r²SCAN+D3(BJ) gives tetragonal VAsO$_5$ [P4/nmm, #129] (at the lattice parameters of VPO$_5$) a reciprocal of the direction-averaged inverse hole effective mass of 1.607 m_0 and an optical transition energy (median) of 6.662 eV.

HSE12 predicts that monoclinic Cd$_4$AtI$_7$ [Cm, #8] (remark: doubtful) has a reciprocal of the direction-averaged inverse hole effective mass of 0.761 m_0.

r²SCAN predicts that rhombohedral SnIn$_2$SrO$_6$ [R$\bar{3}$, #148] (+1% (0001) biaxial strain, out-of-plane dimension fixed) (remark: doubtful) has a reciprocal of the direction-averaged inverse hole effective mass of 2.466 m_0.

r²SCAN+D3(BJ) gives orthorhombic C$_2$H$_4$O$_2$ [Pna2$_1$, #33] (remark: doubtful) a reciprocal of the direction-averaged inverse hole effective mass of 4.660 m_0.

PBEsol predicts that orthorhombic NbKO$_3$ (strained +1.5% in shear between [001] and [100]) (remark: doubtful) has a reciprocal of the direction-averaged inverse hole effective mass of 1.589 m_0.

r²SCAN gives tetragonal ScB$_4$N$_5$ [I$\bar{4}$, #82] a reciprocal of the direction-averaged inverse hole effective mass of 1.578 m_0, a Voigt–Reuss–Hill shear modulus of 150.8 GPa, a VRH-averaged elastic modulus E of 387.6 GPa, a second-order elastic constant C$_{11}$ of 465.6 GPa and a second-order elastic constant C$_{12}$ of 210.8 GPa.

r²SCAN+D3(BJ) predicts that triclinic C$_{16}$H$_{14}$IN$_3$S$_2$ [P1, #1] (at 4.5 GPa) (remark: doubtful) has a reciprocal of the direction-averaged inverse hole effective mass of 6.176 m_0.

r²SCAN+D3(BJ) predicts that orthorhombic C$_2$N$_2$Se$_3$ [Pnma, #62] (at 1 GPa) (remark: doubtful) has a reciprocal of the direction-averaged inverse hole effective mass of 1.253 m_0.

r²SCAN gives orthorhombic NaSbO$_3$ [Cmcm, #63] (+2% strain along [010], no Poisson relaxation) (remark: doubtful) a reciprocal of the direction-averaged inverse hole effective mass of 1.473 m_0.

r²SCAN-L predicts that tetragonal Na$_2$GeMoN$_4$ [I$\bar{4}$, #82] has a reciprocal of the direction-averaged inverse hole effective mass of 2.045 m_0.

HSE06+D3(BJ) predicts that triclinic C$_{10}$H$_6$F$_6$N$_2$O$_2$ [P$\bar{1}$, #2] (remark: doubtful) has a reciprocal of the direction-averaged inverse hole effective mass of 7.005 m_0.

LDA predicts that ZnHfF6 [P-31c] has a reciprocal of the direction-averaged inverse hole effective mass of 3.896 m_0, a Voigt–Reuss–Hill shear modulus of 29.56 GPa, a VRH-averaged elastic modulus E of 76.71 GPa, a second-order elastic constant C$_{11}$ of 82.71 GPa and a second-order elastic constant C$_{12}$ of 41.84 GPa.